B3 BeTe ([111] axis strained uniaxially by +1%) was studied in PW91, where its conduction-band effective mass equals 0.38 m_0.
Within PBE, TiSiC2 [P-4m2] is found to have a conduction-band effective mass of 0.51 m_0.
In the lab, unstrained KTaO3 (perovskite, Pm-3m) shows an electron mass of 0.69 m_e. Within WC, cubic KTaO3 ((001) plane strained biaxially by -1.2%) is found to have a conduction-band effective mass of 0.39 m_0.
inverse perovskite K3AuO ((001) plane strained biaxially by -0.5%) was studied in r2SCAN (remark: doubtful), where its conduction-band effective mass equals 0.38 m_0.